Computed values

| formula | system | functional | remark | result |
|---|---|---|---|---|
| polar orthorhombic (Pca21) ZrO2 with S on 1.56% of the anion sites | stress-free, Zr32O63S cell, uniform polarization reversal with the polar and spacer layers swapping roles | r²SCAN | not checked against measurements | energy of the reversed state relative to the start, with the dopants left in place 18.6 meV per formula unit; spontaneous polarization (half the charge switched along c) 50.5 μC/cm² |
| polar orthorhombic (Pca21) HfO2 with Ca on 3.12% of the cation sites, compensating vacancies on 1.56% of the O sites and uncompensated vacancies on 3.12% of the O sites | stress-free, one quasi-random Hf31CaO61 cell, uniform polarization reversal through the tetragonal structure | LDA | not checked against measurements | energy of the reversed state relative to the start, with the dopants left in place 27.3 meV per formula unit; spontaneous polarization (half the charge switched along c) 51.8 μC/cm² |
| polar o-ZrO2 with 6.25% of the cations replaced by In and 1.56% of the O sites left vacant as compensation | (001) film at +2% biaxial strain, one quasi-random Zr30In2O63 cell, uniform polarization reversal through the tetragonal structure | GGA-PBEsol | not checked against measurements; the tetragonal structure is no minimum here, so the path may pass by others | energy of the reversed state relative to the start, with the dopants left in place 2.5 meV per formula unit; spontaneous polarization (half the charge switched along c) 43.0 μC/cm² |
| Sc/P co-substituted Pca2₁ HfO2 (Sc on 3.12% of cation sites, P on 3.12% of cation sites) | stress-free, one quasi-random Hf30ScPO64 cell, uniform polarization reversal with the polar and spacer layers swapping roles | LDA | not checked against measurements | energy of the reversed state relative to the start, with the dopants left in place -2.4 meV per formula unit; spontaneous polarization (half the charge switched along c) 51.7 μC/cm² |
| polar orthorhombic (Pca21) ZrO2 with Al on 6.25% of the cation sites and W on 3.12% of the cation sites | stress-free, one quasi-random Zr29Al2WO64 cell, uniform polarization reversal with the polar and spacer layers swapping roles | LDA | not checked against measurements | energy of the reversed state relative to the start, with the dopants left in place 9.9 meV per formula unit; spontaneous polarization (half the charge switched along c) 50.5 μC/cm² |
| polar orthorhombic (Pca21) Hf0.5Zr0.5O2 with Mg on 3.12% of the cation sites and W on 3.12% of the cation sites | stress-free, one quasi-random Hf15Zr15MgWO64 cell, uniform polarization reversal with the polar and spacer layers swapping roles | GGA-PBEsol | not checked against measurements | energy of the reversed state relative to the start, with the dopants left in place -0.6 meV per formula unit; spontaneous polarization (half the charge switched along c) 53.4 μC/cm² |
| Hf0.5Zr0.5O2 in the polar orthorhombic Pca2_1 structure with Al replacing 3.12% and Gd replacing 3.12% of the cations, charge-balanced by vacancies on 1.56% of the O sites | stress-free, one quasi-random Hf15Zr15AlGdO63 cell, uniform polarization reversal with the polar and spacer layers swapping roles | LDA | not checked against measurements | energy of the reversed state relative to the start, with the dopants left in place 23.7 meV per formula unit; spontaneous polarization (half the charge switched along c) 49.6 μC/cm² |
| polar o-phase Hf0.5Zr0.5O2 (Pca2_1) doped with La on 6.25% of cation sites, with 1.56% of the O sites vacant for charge compensation and a further 1.56% vacant uncompensated | stress-free, one quasi-random Hf15Zr15La2O62 cell, uniform polarization reversal with oxygen crossing the cation planes, through Pbcm | LDA | not checked against measurements; an electronic state is unsure | energy of the reversed state relative to the start, with the dopants left in place 3.1 meV per formula unit |
| polar orthorhombic (Pca21) HfO2 with Sc on 6.25% of the cation sites and compensating vacancies on 1.56% of the O sites | (001) film at +2% biaxial strain, one quasi-random Hf30Sc2O63 cell, uniform polarization reversal with the polar and spacer layers swapping roles | r2SCAN+rVV10 | not checked against measurements | energy of the reversed state relative to the start, with the dopants left in place 6.0 meV per formula unit; spontaneous polarization (half the charge switched along c) 43.1 μC/cm² |
| Sc/W co-substituted Pca2₁ Hf0.5Zr0.5O2 (Sc on 6.25% of cation sites, W on 3.12% of cation sites) | stress-free, one quasi-random Zr15Hf14Sc2WO64 cell, uniform polarization reversal with the polar and spacer layers swapping roles | GGA-PBEsol | not checked against measurements | energy of the reversed state relative to the start, with the dopants left in place 1.4 meV per formula unit; spontaneous polarization (half the charge switched along c) 54.0 μC/cm² |
| polar orthorhombic (Pca21) HfO2 with Sr on 3.12% of the cation sites and W on 3.12% of the cation sites | stress-free, one quasi-random Hf30SrWO64 cell, uniform polarization reversal with the polar and spacer layers swapping roles | r²SCAN | not checked against measurements | energy of the reversed state relative to the start, with the dopants left in place 1.4 meV per formula unit; spontaneous polarization (half the charge switched along c) 50.6 μC/cm² |
| Ce-doped polar orthorhombic ZrO2 (Pca2₁) with Ce on 6.25% of cation sites | (001) film at +3% biaxial strain, one quasi-random Zr30Ce2O64 cell, uniform polarization reversal through the tetragonal structure | GGA-PBEsol | not checked against measurements; the tetragonal structure is no minimum here, so the path may pass by others | energy of the reversed state relative to the start, with the dopants left in place 2.5 meV per formula unit; spontaneous polarization (half the charge switched along c) 38.9 μC/cm² |
| Ge/Ti co-substituted Pca2₁ Hf0.5Zr0.5O2 (Ge on 3.12% of cation sites, Ti on 3.12% of cation sites) | stress-free, one quasi-random Hf15Zr15GeTiO64 cell, uniform polarization reversal with the polar and spacer layers swapping roles | GGA-PBEsol | not checked against measurements | energy of the reversed state relative to the start, with the dopants left in place -1.1 meV per formula unit; spontaneous polarization (half the charge switched along c) 49.9 μC/cm² |
| polar orthorhombic (Pca21) Hf0.5Zr0.5O2 with Zn on 3.12% of the cation sites and compensating vacancies on 1.56% of the O sites | (001) film at +2% biaxial strain, one quasi-random Zr16Hf15ZnO63 cell, uniform polarization reversal through the tetragonal structure | LDA | not checked against measurements; the tetragonal structure is no minimum here, so the path may pass by others | energy of the reversed state relative to the start, with the dopants left in place 8.4 meV per formula unit; spontaneous polarization (half the charge switched along c) 46.2 μC/cm² |
| polar orthorhombic (Pca21) ZrO2 with Sc on 6.25% of the cation sites and Mo on 3.12% of the cation sites | stress-free, one quasi-random Zr29Sc2MoO64 cell, uniform polarization reversal with the polar and spacer layers swapping roles | LDA | not checked against measurements | energy of the reversed state relative to the start, with the dopants left in place 1.2 meV per formula unit; spontaneous polarization (half the charge switched along c) 56.3 μC/cm² |
| Ca/Ta co-substituted Pca2₁ Hf0.5Zr0.5O2 (Ca on 6.25% of cation sites, Ta on 12.5% of cation sites) | stress-free, one quasi-random Hf13Zr13Ta4Ca2O64 cell, uniform polarization reversal through the tetragonal structure | r²SCAN | not checked against measurements; the tetragonal structure is distorted | energy of the reversed state relative to the start, with the dopants left in place -14.7 meV per formula unit; spontaneous polarization (half the charge switched along c) 50.6 μC/cm² |
| Sn-doped polar orthorhombic ZrO2 (Pca2₁) with Sn on 6.25% of cation sites | (001) film at -2% biaxial strain, one quasi-random Zr30Sn2O64 cell, uniform polarization reversal with oxygen crossing the cation planes, through Pbcm | LDA | not checked against measurements | energy of the reversed state relative to the start, with the dopants left in place 0.2 meV per formula unit; spontaneous polarization (half the charge switched along c) 66.6 μC/cm² |
| Hf0.5Zr0.5O2:(Al,H) in the polar Pca2₁ phase, 6.25% cation-site Al and 3.12% anion-site H | stress-free, one quasi-random Hf15Zr15Al2O62H2 cell, uniform polarization reversal with the polar and spacer layers swapping roles | GGA-PBEsol | not checked against measurements | energy of the reversed state relative to the start, with the dopants left in place 30.8 meV per formula unit; spontaneous polarization (half the charge switched along c) 46.3 μC/cm² |
| Ca-Hf co-doped wurtzite AlN with 16.7% Ca and 16.7% Hf on the cation sites | (0001) film at -3% biaxial strain, one quasi-random Al32Ca8Hf8N48 cell, uniform polarization reversal through the layered hexagonal structure | GGA-PBEsol | not checked against measurements | energy of the reversed state relative to the start, with the dopants left in place -13.5 meV per formula unit; spontaneous polarization (half the charge switched along c) 128.7 μC/cm² |
| Ce-doped polar orthorhombic HfO2 (Pca2₁) with Ce on 12.5% of cation sites | (001) film at +2% biaxial strain, one quasi-random Hf28Ce4O64 cell, uniform polarization reversal through the tetragonal structure | r²SCAN | not checked against measurements; the tetragonal structure is distorted | energy of the reversed state relative to the start, with the dopants left in place 3.0 meV per formula unit; spontaneous polarization (half the charge switched along c) 38.8 μC/cm² |